DFT results

MoNbC in P3m1 / r2SCAN / atomic volume: 13.3 Å³/atom